crystal & symmetry & system & method & remark & result \\
\hline
hexagonal niobium disilicide & P6_222, hexagonal & Cu_Si center, rich limits set by the pure elements or spontaneous vacancies, ignoring other compounds & r2SCAN & not checked against measurements & heat of solution of bulk copper at the Nb-rich limit 0.36 eV; heat of solution of bulk copper at the Si-rich limit 1.16 eV \\
an extra Rh atom in amorphous MgSiO3 & - & charge 0, mean over cells' lowest sites & r2SCAN+rVV10 on r2SCAN geometries & not checked against measurements; a learned potential made the glass; the glass settled further in some cells & solution energy with respect to elemental bulk Rh 3.10 eV; solution energy relative to an isolated Rh atom -2.69 eV \\